Calculated properties

MnTiO3-II by r2SCAN+U → calculated smallest direct band-gap energy Eg,dir 2.39 eV
orthorhombic BaCaMgAsP [No. 36] by r2SCAN+rVV10 and r2SCAN → vibrational frequency with the highest IR intensity 327 cm⁻¹, IR intensity of the most intense mode 363 km/mol, combined IR intensity of all vibrational modes 2199 km/mol, frequency of the highest polar LO mode 360 cm⁻¹
B-Nb2O5, holes by HSE06 + SOC → (S²σ/τ)_max at T = 300 K 8.4 ×10¹⁰ W/(m K² s), (S²σ/τ)_max at T = 600 K 18 ×10¹⁰ W/(m K² s), (S²σ/τ)_max at T = 900 K 27 ×10¹⁰ W/(m K² s)
monoclinic TlHPO3 [No. 14] by r²SCAN → Tl phonon band center 43 cm⁻¹, H phonon band center 1563 cm⁻¹, P phonon band center 578 cm⁻¹, O phonon band center 456 cm⁻¹
orthorhombic In5As3Se3 [No. 25], temperature: 300 K by r2SCAN+rVV10 → frequency at 50% cumulative lattice thermal conductivity for 100 nm grains 46 cm⁻¹, frequency at 90% cumulative lattice thermal conductivity for 100 nm grains 118 cm⁻¹
triclinic C20H12FeN8Pt [No. 2], conduction electrons by r2SCAN + SOC (remark: The undoped crystal's own electrons and holes change the coefficient by 10 μV/K or more up to 10¹⁸ per cm³ at 900 K, and the second set's often at heavier doping and lower temperature too. Those values hang on the gap, and on giving electrons and holes the same relaxation time. r2SCAN usually makes a gap too narrow. HSE06 gives these bands a gap of 2.79 eV; The electrons are so heavy that they may hop rather than move in bands, which the calculation assumes) → Seebeck coefficient α for a doping density of 1e+18/cm³ at 900 K -675 μV K⁻¹, Seebeck coefficient α for a doping density of 1e+19/cm³ at 900 K -546 μV K⁻¹, Seebeck coefficient α for a doping density of 1e+20/cm³ at 900 K -348 μV K⁻¹, Seebeck coefficient α for a doping density of 1e+21/cm³ at 900 K -136 μV K⁻¹
orthorhombic MgFe2O4 [No. 63], temperature: 300 K by r2SCAN+U → lattice thermal conductivity along the a axis within a single 100 nm grain 5.4 W/m·K, κL along b in a single 100 nm grain 3.3 W/m·K, single-grain lattice thermal conductivity κl (c axis, 100 nm grain) 3.2 W/m·K
rhombohedral Tb7RhBr12 [No. 148] by r2SCAN+rVV10 (remark: has imaginary modes; without LO-TO splitting) → ω_max(Γ) 222 cm⁻¹